Calculated properties

crystal & symmetry & system & method & remark & result \\
\hline
Mo(110)-(2×1)-O with O in threefold hollows at half-monolayer coverage & - & band of the N-H stretch of NH bonded to two Mo and N (one mode per cell) at the reacting site after the step N2H4 → NHNH2* + H* (N2H4 dissociates at a bond to H), 1.1 nm² per periodic cell & PBEsol & the product may have lower forms & avg. bond length (stretching bonds) 1.031 angstrom \\
bare Rh(111) slab & - & Cl atom (bonded to Ta, and to Rh of the surface; one of 2 alike) of intact adsorbed TaCl5, at a coverage of 1.01/nm² & r2SCAN ΔSCF on r2SCAN+rVV10 geometries & not checked against measurements & ΔE$_B$(Cl 2p3/2) + Φ(adsorbate-free surface), relative to the average over 5 Cl bonded to Ta in gaseous TaCl$_5$ -2.04 eV; initial-state part of the Cl 2p3/2 shift (relative to Cl bonded to Ta in gaseous TaCl5, a mean over 5 such atoms, after adding the adsorbate-free surface's work function) 0.53 eV; final-state (screening) part of the Cl 2p3/2 shift (relative to Cl bonded to Ta in gaseous TaCl5, a mean over 5 such atoms, after adding the adsorbate-free surface's work function) -2.57 eV \\
acid hydrolysis of the Si–F bond in Si(SiH$_3$)$_3$–F (a cluster model of halogen-etched silicon) by H$_3$O⁺ in aqueous solution & - & adduct-free direct pathway, 1 M etchant, 6 added explicit waters & PBE0-D3(BJ)/SMD//B3LYP-D4 & this method missed its lab check; probably too high, as the hydronium must stay beside the bond & Gibbs free energy barrier at 25 °C (largest rise from the reactants or any preceding minimum) 62.2 kJ/mol; log₁₀(k$_{TST}$/s⁻¹) per bond (25 °C, [etchant] = 1 M) 1.9 \\
non-crystalline SiO$_2$ with 2.1 O–Si(CH3)3 and 2.1 OH per nm² & - & one impact of a neutral 50 eV Ar atom, normal impact, aimed 0.1 Å from the top Si atom, perpendicular distances of the path 1.55 Å to H 1.8 Å above the top and 1.67 Å to H 1.9 Å above the top, slab temperature 0 K, depth zero at the host's highest atom, positive into the slab, negative above & r2SCAN molecular dynamics & the total energy wasn't well conserved; one trajectory, not a mean; a learned potential made the glass & projectile kinetic energy at 0.8 fs 50.00 eV; projectile kinetic energy at 5 fs 49.85 eV; projectile kinetic energy at 9.2 fs 48.94 eV; projectile kinetic energy at 13.4 fs 45.85 eV; projectile kinetic energy at 17.8 fs 38.31 eV; projectile kinetic energy at 23.5 fs 9.38 eV \\
the gas-phase dissociative ionization e⁻ + SnMe3Et → SnMe2Et + CH3⁺ + 2 e⁻ & - & - & CCSD(T)//ωB97X-D3(BJ) & not checked against measurements & thermodynamic threshold (T = 0 K) 12.81 eV \\
hexagonal GaN & - & manganese–magnesium defect pair (Mn$_{Ga}$–Mg$_{Ga}$), global-minimum configuration found for each charge state & DD-r2SCAN & not checked against measurements & (0/-1) acceptor level above the valence band 1.53 eV; pressure dependence of the (0/-1) level above E$_V$, d(E$_T$ − E$_V$)/dP 14 meV/GPa; pressure derivative of the (0/-1) level depth below the conduction-band minimum 23 meV/GPa \\
near-interface Ge dangling bond with two Si and one Ge back-bonds at SiO$_2$ on strain-relaxed Si$_{0.5}$Ge$_{0.5}$(001) & - & 0.5 Å into the Si0.5Ge0.5 from interface 2, total charge 0, reaction: Ge-H + H2O → Ge-OH + H2 & r2SCAN+rVV10 + transition-state theory with a kT/h prefactor & one path at one site in one model; the products have a lower arrangement; not checked against measurements & log10 of the ZPE-corrected reverse rate constant in s⁻¹ at 125 °C 0.2; log10 of the ZPE-corrected reverse rate constant in s⁻¹ at 400 °C 5.6 \\
anatase TiO2 & I41/amd & Mn on Ti's site, charge +1, spin 2, about Cs symmetry, nucleus: O with 3 Ti at 1.92 to 2.00 Å, 4.27 Å from the atom with the most spin, mean of 2 alike & r2SCAN on HSE06 geometries & a lower, rearranged state exists; a state with opposed spins is lower; the ground state is unsure & eQV_zz/h at the ¹⁷O nucleus -0.98 MHz; atomic spin population (Voronoi partitioning) 0.045 electrons \\